Q: What does r2SCAN with HSE06 band edges give for Mg on AlGaSb2(110) (remark: this method failed a lab check: a barrier's change between two contacts on one III–V crystal; this method failed a lab check: a barrier's change between two nitrides or other such compounds on Si or Ge)?
A: The electron barrier is 0.42 eV and the hole barrier is 0.42 eV.

Task: estimate the r2SCAN with HSE06 band edges result for a film of IrW on a-HfO2 (remark: a learned potential made the glass; doubtful).
Answer: hole barrier 3.621 eV

Q: What does r2SCAN+rVV10 give for orthorhombic Sc2Te3(001) on orthorhombic CsS(011)?
A: The work of separation is 0.45 J/m², the shortest distance across is 2.63 Å and the interface dipole is 2.55 eV.

Q: What does r2SCAN with hybrid band edges give for the interface between a-Al0.9Si0.1O0.94N0.4 and GaN (remark: a learned potential made the glass)?
A: The hole barrier is 0.212 eV.

Q: What does r2SCAN+rVV10 give for Pm-3m LaAlO3(110), distorted by relaxation, on Im-3m W(110) (remark: this method missed its lab check)?
A: The electronic permittivity of the film along the normal is 4.45.

Q: What does r2SCAN with HSE06 band edges give for a film of largely disordered PdSc on a-Al2O3, interfacial oxygen 4.5 nm⁻² (remark: a learned potential made the glass; doubtful)?
A: The hole barrier is 5.009 eV.

Q: What does r2SCAN+rVV10 give for Rh(111)/β-gallia-type Ga2O3(100)?
A: The spacing is 2.32 Å.

Q: What does r2SCAN+rVV10 with HSE06 band edges give for a cubic C(111)/rhombohedral Y6WO12(10-11) heterostructure?
A: The valence offset (film less substrate) is 1.85 eV and the conduction offset (film less substrate) is 2.74 eV.

Task: estimate the r2SCAN+rVV10 with HSE06 band edges result for a cubic CdS(110)/orthorhombic Sb2Se3(100) heterostructure.
Answer: valence offset (film less substrate) -0.58 eV and conduction offset (film less substrate) 0.19 eV
In the lab, the interface of CdS with Sb2Se3 shows a conduction band offset of 0.01 eV (Sb2Se3's edge is the higher, film, from valence band offset and separately derived band gaps, HAXPES Kraut method).

Q: What does r²SCAN give for LaSi2 deposited on Ge(110)?
A: The interface energy is 0.13 J/m².

Task: estimate the r2SCAN+rVV10 with HSE06 band edges result for ML MoSi2N4 in contact with Co(0001) (remark: this method failed a lab check: a barrier's change between two contacts, against spectra).
Answer: electron barrier 0.381 eV and hole barrier 1.996 eV

Task: estimate the r2SCAN+rVV10 result for cubic PbTiO3(100) on cubic SrO(100).
Answer: work of separation 1.44 J/m², shortest distance across 1.83 Å and interface dipole 1.55 eV

Q: What does r2SCAN+rVV10 give for In(101)/TaN-terminated Ta2N(11−21)?
A: The work of separation is 2.32 J/m², the work of adhesion (at most twice the metal's surface energy) is 1.03 J/m², the contact angle is 0 degrees and the spacing is 2.29 Å.

Q: What does HSE06+SOC give for the interface of Zn0.6875Cd0.3125Se with Zn0.25Cd0.75S (substrate: GaAs(110))?
A: The electron barrier from the first layer into the second is -0.271 eV, the hole barrier from the first layer into the second is 0.667 eV, the theoretical first layer's gap is 1.893 eV and the theoretical second layer's gap is 2.290 eV.

Task: estimate the r2SCAN+rVV10 result for orthorhombic CuTe(001) on tetragonal BaSe3(100) (remark: this method failed a lab check: work of separation).
Answer: work of separation 0.22 J/m²

Task: estimate the r2SCAN with HSE06 band edges result for TiSi deposited on Si(111), with Sc segregation (remark: this method failed its lab check).
Answer: electron barrier 0.44 eV and hole barrier 0.68 eV

Task: estimate the r2SCAN+rVV10 result for In(101) on Sr-ended SrSnO3(010) (orthorhombic perovskite structure) (remark: this method failed a lab check: a work of adhesion's change between two substrates).
Answer: work of separation 0.72 J/m², work of adhesion (at most twice the metal's surface energy) 0.72 J/m² and contact angle 67 degrees

Task: estimate the r2SCAN+rVV10 with HSE06 band edges result for a PbFCl-type BaHBr(001)/cubic BP(100) heterostructure.
Answer: valence offset (film less substrate) -0.01 eV and conduction offset (film less substrate) 2.12 eV

Q: What does HSE06 with r2SCAN's spin-orbit shift give for ZrSSe/MoSSe bilayer?
A: The theoretical lower sheet's gap is 1.938 eV and the theoretical upper sheet's gap is 1.376 eV.

Q: What does r2SCAN+rVV10 give for bcc Cr(100) on trigonal Te(10-10) (remark: this method failed a lab check: work of separation)?
A: The work of separation is 2.17 J/m².

Q: What does r2SCAN+rVV10 give for X1-La2SiO5(100) on cubic YN(100)?
A: The work of separation is 0.90 J/m², the shortest distance across is 2.36 Å and the interface dipole is -0.73 eV.

Task: estimate the r2SCAN+rVV10 result for fcc Ni(111) on rhombohedral Ga2O3(0001) (remark: this method failed a lab check: work of separation).
Answer: work of separation 1.43 J/m²

Q: What does r2SCAN+rVV10 with HSE06 band edges give for an orthorhombic Sc2Te3(001)/orthorhombic CaCl2(110) heterostructure?
A: The valence offset (film less substrate) is 4.00 eV and the conduction offset (film less substrate) is -2.71 eV.

Q: What does r2SCAN+rVV10 give for Cu(001)/MgTiO3(10−14)?
A: The spacing is 1.55 Å.